* amorphous SiO2 with 4.1 OH per nm², reaction O-H* + Ru(dmbd)(CO)3 → O-Ru(CO)3(dmbd·H)* (Ru(dmbd)(CO)3 = tricarbonyl(2,3-dimethylbutadiene)ruthenium) at a full inhibitor layer of butylphosphonic acid (bound by BuPO3H2 + OH* → PC4H10O3* + H2O; 3.4 per nm²), less one molecule per cell,, 1.45 nm² cell, gas at 10 Pa: transition-state theory on optB88-vdW//r2SCAN+rVV10 (remark: not checked against measurements; an unconfirmed saddle; one patch of a glass that a learned potential made; the slab has a lower form; with estimated vibrations) common logarithm of the forward reaction rate coefficient (per second, from the adsorbed state) at 250 °C -4.1
* a-Si3N4 with an areal density of 4.3 per nm² for NH2 and 4.3 per nm² for NH, reaction [C2H3O2]* + Mo(NtBu)2(NMe2)2 → NMe2* + [C2H3O2]Mo(NtBu)2(NMe2) (Mo(NtBu)2(NMe2)2 = bis(tert-butylimido)bis(dimethylamido)molybdenum) at a full inhibitor layer of acetic acid (bound by AcOH + NH2* → C2H3O2* + NH3; 4.3 per nm²), less one molecule per cell,, 1.16 nm² surface unit cell, gas-phase pressure of 10 Pa: transition-state theory on HSE06-D3(BJ)//r2SCAN+rVV10 (remark: not checked against measurements; an unconfirmed saddle; its edge-sharing tetrahedra may be unusually reactive; one patch of a glass that a learned potential made; the slab has a lower form; with estimated vibrations) common logarithm of the forward reaction rate coefficient (per second, from the adsorbed state) at 250 °C -14.8